Simulation summary

Within r²SCAN, Mg on Ga's site next to O on As's site in zinc-blende GaAs [F-43m] (charge -2) (remark: such values missed their lab check, which had only other elements; one k-point can split like atoms by about 0.3 eV) is found to have an initial-state E$_{B}$(defective) − E$_{B}$(pristine) for Ga 2p, averaged over 2 atoms 2.5 Å from the defect center of -0.27 eV, a Ga 2p binding energy shift relative to defect-free bulk in the initial-state approximation (single atom 2.8 Å from the defect centre) of -1.20 eV, a Ga 2p binding energy shift relative to defect-free bulk in the initial-state approximation (single atom 4.3 Å from the defect centre) of -0.52 eV, a Ga 2p binding energy shift relative to defect-free bulk in the initial-state approximation (single atom 4.5 Å from the defect centre) of -0.39 eV and an initial-state E$_{B}$(defective) − E$_{B}$(pristine) for Ga 2p, averaged over 2 atoms 4.7 Å from the defect center of -0.62 eV. Within r²SCAN, interstitial Au ($\mathrm{Au_{i}}$) in gallium nitride GaN (q = +1) (remark: such values missed their lab check, which had only other elements) is found to have a Ga 2p binding energy shift relative to defect-free bulk in the initial-state approximation (single atom 1.2 Å from the defect centre) of 1.52 eV, a Ga 2p binding energy shift relative to defect-free bulk in the initial-state approximation (single atom 3.1 Å from the defect centre) of 0.49 eV, an initial-state E$_{B}$(defective) − E$_{B}$(pristine) for Ga 2p, averaged over 2 atoms 3.2 Å from the defect center of 0.39 eV, a Ga 2p binding energy shift relative to defect-free bulk in the initial-state approximation (single atom 3.3 Å from the defect centre) of 0.39 eV, an initial-state E$_{B}$(defective) − E$_{B}$(pristine) for Ga 2p, averaged over 2 atoms 3.4 Å from the defect center of 0.80 eV and a Ga 2p binding energy shift relative to defect-free bulk in the initial-state approximation (single atom 3.6 Å from the defect centre) of 0.64 eV.